reaction MoCp(CO)2(NO)* → Mo(CO)2(NO)* + (Cp)* on Mo(110) precovered with 1.1 (Cp) per nm², 1.75 nm² surface supercell / r2SCAN+rVV10//rev-vdW-DF2 (remark: the same calculation in rev-vdW-DF2 missed its lab check on clean surfaces' barriers; DFT didn't follow the whole path; the clean surface's value is doubtful) / energy of the transition state less that on the clean surface, both relative to the gas: -0.20 eV
gaseous AlH2(OEt), name: ethoxodihydridoaluminium / CCSD(T)//ωB97X-D3(BJ) (remark: not checked against measurements) / vertical ionization energy: 10.67 eV / adiabatic ionization energy: 9.81 eV / adiabatic electron affinity: 0.14 eV / anion vertical detachment energy: 0.90 eV
decomposition of TiI4* to TiI3* + I* over silicon-terminated C54 TiSi2(111) with additional preadsorbed silicon (8.8 atoms/nm²), 1.36 nm² surface supercell / harmonic transition-state theory on optB88-vdW//rev-vdW-DF2 (remark: the same calculation in rev-vdW-DF2 missed its lab check on clean surfaces' barriers; may be too fast, as any rise to the separated fragments isn't counted) / log10 of the forward rate constant in s⁻¹ (200 °C): 9.9 / log10 of the forward rate constant in s⁻¹ (300 °C): 10.3 / log10 of the forward rate constant in s⁻¹ (400 °C): 10.6 / log10 of the reaction probability per collision from the gas (300 °C): 0.0
interstitial sulfur just below the aluminum (111) surface, 2.0 S atoms/nm², lowest-energy site 2.15–4.3 Å below the surface / RPBE on rescaled rev-vdW-DF2 geometries (remark: the same calculation in rev-vdW-DF2 missed its lab check on pure metals; a host atom moved far off its site) / absorption energy (S taken from gaseous H2S minus H2, negative if exothermic): 1.73 eV / energy relative to S on the surface: 3.18 eV
a free-standing (110) film of 3 cation layers cut from rock salt (Fm-3m) AlN, bare / one-shot HSE06 on r2SCAN+rVV10 orbitals and geometries (remark: not checked against measurements) / energy of the crystal that it was cut from relative to the bulk wurtzite (P63mc) phase: 314.4 meV per cation
amorphous In-Ga oxide (In:Ga = 1:2), O atom (bonded to 3 Ga; 3.17 Å from the defect) at an O vacancy holding one H (charge -1; as H on metal; the missing O was bonded to 1 In and 3 Ga; nearest metals In at 2.0 Å, Ga at 2.1 Å, Ga at 2.2 Å, Ga at 2.4 Å and Ga at 3.2 Å) / r²SCAN (remark: such values missed their lab check; a learned potential made the glass; metals trap two of the electrons, and in HSE06 such forms are almost never as stable as charge +1) / quadrupole coupling C_Q of ¹⁷O: 4.29 MHz / field-gradient asymmetry η: 0.10
wurtzite GaN with B on 8.33% of the cation sites, (0001) film at +2% biaxial strain, one quasi-random Ga44B4N48 cell, uniform polarization reversal through the layered hexagonal structure / r2SCAN+rVV10 (remark: not checked against measurements) / switching barrier: 416.2 meV per formula unit / energy of the reversed state relative to the start, with the dopants left in place: 0.0 meV per formula unit
N on an inner site of S in free-standing monolayer TiS3 / r2SCAN+rVV10 / most stable charge with Fermi level in mid gap: 0.00 e
one added water molecule (whole or as two hydroxyls) in amorphous InGaZnO4 (cooled at 3 K/ps) / DD-PBE0 (remark: a learned potential made the glass; not checked against measurements, and a related check on crystals missed) / standard deviation over sites beside voids of the energy as two hydroxyls less that as the whole molecule: 0.45 eV
a-InGaZnO (In:Ga:Zn = 1:3:6), O atom (bonded to 2 Ga and 2 Zn; 3.15 Å from the defect) at an O vacancy holding one H (charge -1; as H on metal; the missing O was bonded to 1 Ga and 2 Zn; nearest metals Ga at 1.5 Å, Zn at 1.7 Å, Zn at 1.8 Å, Zn at 2.7 Å and Ga at 3.3 Å) / LAK on r2SCAN geometries (remark: such values missed their lab check; a learned potential made the glass; metals trap two of the electrons, and in HSE06 such forms are almost never as stable as charge +1) / quadrupole coupling C_Q of ¹⁷O: 2.83 MHz
a-SiO2 with an OH site density of 4.1 sites/nm², reaction O-H* + HfCl4 → O-HfCl3* + HCl at a full inhibitor layer of butanoic acid (bound by nPrCOOH + OH* → C4H7O2* + H2O; 3.4 per nm²), less one molecule per cell,, 1.45 nm² slab cell, gas phase at 10 Pa / transition-state theory on optB88-vdW//r2SCAN+rVV10 (remark: not checked against measurements; one patch of a glass that a learned potential made; the separated products may be too high; the slab has a lower form; with estimated vibrations) / Arrhenius activation energy of desorption of the gaseous product (250 °C): 0.52 eV / log10 of the rate constant of desorption of the gaseous product in s⁻¹ (250 °C): 10.6
adsorbate-free Al0.5Ga0.5N(10-10), reaction NH3(g) → NH2* + H* (dissociative adsorption; NH2 goes to the Ga atom and H to the N atom) at two bonded surface atoms (bare Ga and bare N), surface cell area 1.27 nm² / transition-state theory on rev-vdW-DF2//r2SCAN+rVV10 (remark: r2SCAN+rVV10 missed its lab check on barriers; one random arrangement of the alloy; the adsorbed state is at another site) / log10 of the rate constant of crossing the barrier in s⁻¹ (from the adsorbed state, 700 °C): 7.9 / log10 of the rate constant of crossing the barrier in s⁻¹ (from the adsorbed state, 900 °C): 8.9 / log10 of the rate constant of crossing the barrier in s⁻¹ (from the adsorbed state, 1100 °C): 9.6